Calculated properties

[DFT-HSE06] Cs2CoO3 [C2/m, no. 12]: total magnetic moment per atom = 0.00 μB per atom
[DFT-r2SCAN] Rb3Pb3Bi [R3c, no. 161]: total magnetic moment per atom = 0.00 μB per atom
[r2SCAN+U] BeCoO2 [Pna21, no. 33]: total magnetic moment per atom = 0.00 μB per atom
[DFT-PBE] ZrPt2Zn [Fm-3m, no. 225]: total magnetic moment per atom = 0.00 μB per atom